Calculated properties

At the DFT (PBEsol) level, FrAgHgS2 (space group I-4m2) shows an elastic constant C33 of 41.24 GPa, an elastic constant C44 of 4.10 GPa and a longitudinal speed of sound in a polycrystal of 2.400 km/s.
At the DFT (PBEsol) level, Na2GeN2 (space group I4/mmm) (remark: doubtful) shows a hole mass (harmonic mean over directions) of 1.791 m_e.
At the DFT (PBEsol) level, Na2CaGeCl6 (space group R3) (at 2 GPa) shows a static dielectric constant of 10.
At the optB88-vdW level, Cu3ScAl2O6 (space group C2/m) (remark: doubtful: it includes the strain energy of another functional's geometry) shows a formation energy of -2.4 eV per atom.
At the r2SCAN meta-GGA level, CaZnRuSi2 (space group I-4m2) shows a density of states within about 0.2 eV of the Fermi level of 0.477 states/eV per atom.
At the DFT (PBEsol) level, CsK3AuCl3 (space group Pm-3m) shows a shear modulus (Hill average) of 7.58 GPa, a Young's modulus (Hill average) of 19.55 GPa, an elastic constant C11 of 36.45 GPa, an elastic constant C12 of 5.05 GPa, an elastic constant C44 of 4.43 GPa and a highest zone-centre vibration of the computed cell of 156.2 cm⁻¹.
According to SevenNet-l3i5 (machine-learned potential), ZrNbAl6 (space group C2/m) (remark: without LO-TO splitting) has a highest zone-center phonon frequency of 325 cm⁻¹.
According to r2SCAN meta-GGA, Ca2NiPtGa (space group Imm2) (remark: without LO-TO splitting) has a highest zone-center phonon frequency of 232 cm⁻¹.
At the SG4 level, LuRhH6 (space group R-3m) shows a mean electron effective mass of 0.47 electron masses.
At the r2SCAN meta-GGA level, ordered MoIn0.5Ga0.5O3 (space group Pm) (remark: doubtful) shows a spin polarisation near the Fermi level of 86.95 %.
According to r2SCAN+D3(BJ), aluminium diboride (space group P6/mmm) has a volume of 8 Å³ per atom.
According to r2SCAN+D3(BJ), InS (space group R3m) (-3.6% biaxial strain in the (0001) plane, other dimensions held) has an energy relative to the unstrained cell of 26.06 meV/atom and a mean in-plane stress, positive in tension of -4.670 GPa.
According to SG4, B5N3PAs (space group Imm2) (strained +1.5% in shear between [001] and [100]) (remark: doubtful: the gap is so narrow that the bands may be crossed or inverted) has a calculated smallest direct gap of 0.072 eV.
At the r2SCAN meta-GGA level, Si2GeS6 (space group Fdd2) shows a mean electron effective mass of 0.94 electron masses.
At the HSE06 hybrid DFT level, rubidium zinc chloride (space group I4/mmm) shows a calculated band gap of 4.8 eV.
According to HSE06 hybrid DFT, Ba3Sr3As2PBr3 (space group Cm) ((010) plane strained biaxially by +3.6%, remaining dimensions unchanged) has a calculated smallest direct gap of 2.131 eV.
According to r2SCAN meta-GGA, ordered Ga1.5Al0.5Se0.5TeS1.5 (space group Cm) has a density of 4.239 g/cm³, a mean distance to the nearest neighbour of 2.374 Å, a lattice constant a of 13.30 Å, a lattice constant b of 3.854 Å, a lattice constant c of 11.30 Å and a β of the conventional cell of 115.7 °.
At the r2SCAN0 level, Cd2OS (space group Cm) shows a calculated smallest direct gap of 2.085 eV.
According to PET-OMat-S (machine-learned potential), ordered Ag2LiIn0.5Ga0.5 (space group Cmmm) (lattice fixed to that of Ag4Zn2InGa) has a lowest optical phonon at the zone centre (negative if imaginary) of 43.57 cm⁻¹.
At the r2SCAN meta-GGA level, YHfAs (space group P4/nmm) shows a formation energy of -1.1 eV per atom.
According to HSE06 hybrid DFT, thortveitite-type scandium digermanate has a lattice constant a of 6.559 Å, a lattice constant b of 8.728 Å, a lattice constant c of 4.923 Å, a density of 4.195 g/cm³, a mean distance to the nearest neighbour of 1.802 Å and a β of the conventional cell of 102.7 °.
According to SevenNet-l3i5 (machine-learned potential), BaCu2SiTe3Se (space group Cm) has a lowest optical phonon at the zone centre (negative if imaginary) of 22.44 cm⁻¹.
According to HSE06 hybrid DFT, LaPdCu2 (space group R3m) has a volume of 20 Å³ per atom.
According to r2SCAN+D3(BJ)-ATM, MgLa2SiO6 (space group I4/m) (remark: doubtful: it includes the strain energy of another functional's geometry) has a formation energy of -3.5 eV per atom.
According to DFT (PBEsol), InAl3N4 (space group P3m1) (+3% uniaxial strain along [0001]) has an energy relative to the unstrained cell of 9.840 meV/atom and a uniaxial stress, positive in tension of 9.287 GPa.
At the DFT (PBEsol) level, Sc4Ga2N (space group I4/mmm) shows a density of states within about 0.2 eV of the Fermi level of 0.601 states/eV per atom, a shear modulus (Hill average) of 34.52 GPa, a Young's modulus (Hill average) of 92.13 GPa, an elastic constant C11 of 202.6 GPa, an elastic constant C12 of 35.99 GPa and an elastic constant C13 of 52.44 GPa.
At the DFT-LDA level, Ti4TaV3Mn2 (space group Amm2) (+3% uniaxial strain along [100]) shows a density of states within about 0.2 eV of the Fermi level of 1.461 states/eV per atom.
According to DFT (PBEsol), half-Heusler TiPtGe ((001)-plane biaxial strain: +1.6%) (remark: without LO-TO splitting) has a highest zone-center phonon frequency of 250 cm⁻¹.
According to r2SCAN meta-GGA, LaNi2Ga5 (space group Immm) has a density of states within about 0.4 eV of the Fermi level of 0.324 states/eV per atom and a highest zone-centre vibration of the computed cell of 321.6 cm⁻¹.
According to DFT (PBEsol), YTlSSe (space group P-6m2) (remark: without LO-TO splitting) has a highest zone-center phonon frequency of 280 cm⁻¹.
At the DFT-LDA level, ordered Cs0.5K0.5TaO3 (space group Fm-3m) shows a formation energy of -2.9 eV per atom.
At the PBEsol+DMFT level, MgCo2Al3 (space group P4/mmm) shows a largest lasting moment of a d shell in the paramagnet of 0.146 μB, a largest instantaneous moment of a d shell of 1.318 μB and a mass enhancement of the quasiparticles of 1.268.